DFT results

## aqueous [Zn(H2PO4)2(H2O)3], trigonal bipyramidal, singlet, ligand bound by 2 phosphoryl O, protonated at phosphoryl O ×4; ligand, in any protonation state: phosphate
B3LYP-D4/C-PCM with 12 explicit outer waters results
⟨r(Zn–O_phosphoryl)⟩: 2.005 angstrom
mean Zn–O(aqua) distance: 2.115 angstrom
number of solute–outer water hydrogen bonds with the solute as donor: 7
number of solute–outer water hydrogen bonds with the solute as acceptor: 7